Simulation summary

formula	system	method	remark	infrared intensity per cell for polarization perpendicular to the surface [km/mol]
α-cristobalite SiO2(101) with 4.9 single silanols per nm²	band of the Si-O stretch of OH bonded to Si (mixed with the bend of OH bonded to Si; motion of the slab's own bonds; 8 modes per cell) at the reacting site before the step In-O-H* + HfCl4 → In-O-HfCl3* + HCl (earlier: InMe3 binds at O-H and loses Me as CH4, then H2O replaces the grafted group's Me with OH, releasing CH4 (twice)), 1.6 nm² cell	r2SCAN+rVV10	not checked against measurements	460